Calculated properties

At the r2SCAN+U level, tetragonal Sr<sub>2</sub>FeAlO<sub>6</sub> (space group P4/mmm, no. 123) shows a net magnetization per magnetic atom after relaxation of the spin directions of 4.13 μB.

At the r2SCAN+U level, Ruddlesden-Popper Sr<sub>3</sub>Fe<sub>2</sub>O<sub>6</sub> shows a net magnetization per magnetic atom after relaxation of the spin directions of 0.00 μB.